Simulation summary

Q: What does DFT-r2SCAN give for NdPt2Pb in P63/mmc (remark: 4f moments left out)?
A: The net spin moment is 0.0 μB/atom.